{"formula": "a-SiO2 with an OH site density of 4.1 sites/nm²", "case": "reaction [C2H3O2]* + Ru(acac)3 → acac* + [C2H3O2]Ru(acac)2 (Ru(acac)3 = tris(acetylacetonato)ruthenium) at a full inhibitor layer of acetic acid (bound by AcOH + OH* → C2H3O2* + H2O; 3.4 per nm²), supercell area 1.45 nm², p_gas = 10 Pa", "xc": "transition-state theory on rev-vdW-DF2//r2SCAN+rVV10", "remark": "not checked against measurements; crowded by its periodic images; from a constrained structure, not a true saddle; one patch of a glass that a learned potential made; the slab has a lower form; with estimated vibrations", "log10 of the net rate per site in s⁻¹, ignoring competing reactions (150 °C)": -22.8, "log10 of the net rate per site in s⁻¹, ignoring competing reactions (250 °C)": -19.4, "log10 of the net rate per site in s⁻¹, ignoring competing reactions (350 °C)": -17.0}
{"formula": "clean W(110)", "case": "reaction Ru(EtCp)2 → C14H17Ru* + H* (by C-H scission; Ru(EtCp)2 = bis(ethylcyclopentadienyl)ruthenium) at a full inhibitor layer of butanal (bound by butanal → C4H7O* + ½ H2; 4.0 per nm²), supercell area 1.48 nm², p_gas = 10 Pa", "xc": "transition-state theory on optB88-vdW//r2SCAN+rVV10", "remark": "not checked against measurements; assumes that the H is carried off; with estimated vibrations", "log10 of the net rate per site in s⁻¹, ignoring competing reactions (150 °C)": -16.5, "log10 of the net rate per site in s⁻¹, ignoring competing reactions (250 °C)": -13.7, "log10 of the net rate per site in s⁻¹, ignoring competing reactions (350 °C)": -11.8}
{"formula": "amorphous Si3N4 with 4.3 NH2 and 4.3 NH per nm²", "case": "reaction [C2H3O2]* + Ru(cymene)(chd) → [C2H3O2]Ru(cymene)* + chd (Ru(cymene)(chd) = (1,3-cyclohexadiene)(p-cymene)ruthenium) at a full inhibitor layer of acetic acid (bound by AcOH + NH2* → C2H3O2* + NH3; 4.3 per nm²), less one molecule per cell,, 1.16 nm² cell, gas at 10 Pa", "xc": "transition-state theory on ωB97M-V//r2SCAN+rVV10", "remark": "not checked against measurements; from a constrained structure, not a true saddle; its edge-sharing tetrahedra may be unusually reactive; one patch of a glass that a learned potential made; the slab has a lower form; the true top may be higher; with estimated vibrations", "log10 of the net rate per site in s⁻¹, ignoring competing reactions (150 °C)": -27.8, "log10 of the net rate per site in s⁻¹, ignoring competing reactions (250 °C)": -22.7, "log10 of the net rate per site in s⁻¹, ignoring competing reactions (350 °C)": -19.1}
{"formula": "bare TiN(100)", "case": "reaction triazole → C2H3N3* (with its ring open; triazole = 1,2,4-triazole), 1.16 nm² cell, gas at 10 Pa", "xc": "transition-state theory on optB88-vdW//r2SCAN+rVV10", "remark": "r2SCAN+rVV10 missed its lab check on sticking probabilities; with estimated vibrations", "log10 of the net rate per site in s⁻¹, ignoring competing reactions (150 °C)": -0.3, "log10 of the net rate per site in s⁻¹, ignoring competing reactions (250 °C)": -0.1, "log10 of the net rate per site in s⁻¹, ignoring competing reactions (350 °C)": -0.1, "log10 of the net rate per site in s⁻¹, ignoring competing reactions (450 °C)": -0.1}